Simulation summary

We ran LDA on a two-dimensional structure of vulcanite (copper monotelluride) (2-layer) and found that its DOS within ~0.2 eV of EF is 0.338 states/eV per atom.
When the (100) surface of Co2NiSi6 (space group Immm) (3.8 Å film) is calculated with PBEsol, the DOS within ~0.2 eV of EF is 0.529 states/eV per atom.
When the (001) surface of MoSi2-type Au2Al (space group I4/mmm) (4.4 Å film) is calculated with LDA, the DOS within ~0.2 eV of EF is 0.433 states/eV per atom.
We ran LDA on the (10-10) surface of delta′-NbN (space group P63/mmc) (7.7 Å film) and found that its DOS within ~0.2 eV of EF is 0.478 states/eV per atom.
We ran LDA on the (001) surface of tetragonal zirconium monosulfide (ZrS) (space group P4/nmm, no. 129) (21.4 Å thick layer) and found that its DOS within ~0.2 eV of EF is 0.573 states/eV per atom.
When the C1b NiMnSb(110) surface (10.4 Å thick layer) is calculated with PBEsol, the DOS within ~0.2 eV of EF is 0.370 states/eV per atom and the maximum local spin moment is 3.802 μB.
We ran r²SCAN on the (010) surface of CrNb2CN2 (space group Imm2) (8.6 Å film) and found that its DOS within ~0.2 eV of EF is 0.377 states/eV per atom, its DOS spin polarization near EF is 27.14 % and its maximum local spin moment is 3.303 μB.
When hexagonal niobium carbide (NbC) (space group P6_3/mmc, no. 194) is calculated with RPBE, the DOS within ~0.2 eV of EF is 0.470 states/eV per atom and the Fermi velocity averaged over the Fermi surface is 5.745 10⁵ m/s.
We ran PBE on the tetragonal ScAu2(100) surface (space group I4/mmm, no. 139) (7.0 Å thick layer) and found that its DOS within ~0.2 eV of EF is 0.502 states/eV per atom.
We ran SCC-DFTB (tight binding) on hcp Ag (space group P63/mmc) and found that its DOS within ~0.2 eV of EF is 0.342 states/eV per atom and its Fermi velocity averaged over the Fermi surface is 11.48 10⁵ m/s.
When trigonal Pd2AuSn2 (space group P3m1, no. 156) is calculated with WC, the DOS within ~0.2 eV of EF is 0.319 states/eV per atom.
When the orthorhombic Si3CGe2(100) surface (space group Imm2, no. 44) (5.5 Å thick layer) is calculated with PBE, the DOS within ~0.2 eV of EF is 0.400 states/eV per atom.
When the chromium gallium carbide MAX phase(10-10) surface (12.3 Å thick layer) is calculated with r²SCAN, the DOS within ~0.2 eV of EF is 0.602 states/eV per atom, the DOS spin polarization near EF is 6.88 % and the maximum local spin moment is 2.258 μB.
When the tetragonal TaWMo(110) surface (space group I4mm, no. 107) (4.5 Å thick layer) is calculated with PBE, the DOS within ~0.2 eV of EF is 1.269 states/eV per atom.
We ran rev-vdW-DF2 on the trigonal Cd3S2Te(11-20) surface (space group P-3m1, no. 164) (6.0 Å thick layer) and found that its DOS within ~0.2 eV of EF is 0.469 states/eV per atom.
When the (11-20) surface of WP (space group P-6m2) (8.0 Å film) is calculated with PBEsol, the DOS within ~0.2 eV of EF is 0.714 states/eV per atom.
When the orthorhombic TiVSi2(100) surface (space group Immm, no. 71) (3.4 Å thick layer) is calculated with r²SCAN, the DOS within ~0.2 eV of EF is 0.864 states/eV per atom.
When the hcp copper(0001) surface (10.3 Å thick layer) is calculated with PBEsol, the DOS within ~0.2 eV of EF is 0.351 states/eV per atom.
We ran r²SCAN on the (001) surface of TiMo2Si6 (space group C222) (6.5 Å film) and found that its DOS within ~0.2 eV of EF is 0.492 states/eV per atom.
We ran LDA on a (100)-oriented film of ordered PtGe0.5Si0.5 (thickness ≈ 7 Å, indices referred to the ordered cell, Sn substituted for the outermost Ge) and found that its DOS within ~0.2 eV of EF is 0.372 states/eV per atom.
We ran PBE on the orthorhombic TiPtSi2(010) surface (space group Pmn2_1, no. 31) (11.3 Å thick layer) and found that its DOS within ~0.2 eV of EF is 0.757 states/eV per atom.
When alpha-zirconium monosilicide is calculated with PBE, the DOS within ~0.2 eV of EF is 0.265 states/eV per atom.
We ran revPBE on the L12 VPt3(111) surface (6.7 Å thick layer) and found that its DOS within ~0.2 eV of EF is 1.236 states/eV per atom, its DOS spin polarization near EF is 47.02 % and its maximum local spin moment is 1.306 μB.
We ran PBEsol on a (001)-oriented film of cadmium oxide (CdO) (approx. thickness 7 Å, Cu instead of the outermost Cd) and found that its DOS within ~0.2 eV of EF is 0.827 states/eV per atom, its DOS spin polarization near EF is -20.47 % and its maximum local spin moment is 0.326 μB.
When the orthorhombic ZrTi2O(100) surface (space group Cmmm, no. 65) (9.3 Å thick layer) is calculated with r²SCAN, the DOS within ~0.2 eV of EF is 0.810 states/eV per atom.
When rhombohedral copper indium diselenide (CuInSe2) (space group R3m, no. 160) is calculated with r²SCAN, the DOS within ~0.2 eV of EF is 0.084 states/eV per atom.
We ran PBEsol on hexagonal ordered Ta0.5Nb0.5C (space group P-6m2, no. 187) and found that its DOS within ~0.2 eV of EF is 0.810 states/eV per atom, its Fermi velocity averaged over the Fermi surface is 3.403 10⁵ m/s, its Voigt–Reuss–Hill shear modulus is 126.7 GPa, its Young's modulus (Voigt–Reuss–Hill average) is 333.1 GPa, its elastic constant C11 is 507.1 GPa and its elastic constant C12 is 186.1 GPa.
We ran LDA on the rhombohedral OsPt4(10-11) surface (space group R-3m, no. 166) (9.5 Å thick layer) and found that its DOS within ~0.2 eV of EF is 1.278 states/eV per atom.
When a (111)-oriented film of CeSn3 (approx. thickness 8 Å, La instead of the outermost Ce) is calculated with LDA, the DOS within ~0.2 eV of EF is 0.945 states/eV per atom, the DOS spin polarization near EF is 47.30 % and the maximum local spin moment is 0.757 μB.
We ran PBEsol on hexagonal RuPt (space group P-6m2, no. 187) and found that its DOS within ~0.2 eV of EF is 1.342 states/eV per atom and its Fermi velocity averaged over the Fermi surface is 3.684 10⁵ m/s.
When the tetragonal FeCo2Zn(110) surface (space group P4/mmm, no. 123) (6.1 Å thick layer) is calculated with PBE, the DOS within ~0.2 eV of EF is 1.003 states/eV per atom, the DOS spin polarization near EF is -67.58 % and the maximum local spin moment is 2.779 μB.
We ran rSCAN on the fluorite-type platinum dialuminide(110) surface (16.8 Å thick layer) and found that its DOS within ~0.2 eV of EF is 0.433 states/eV per atom.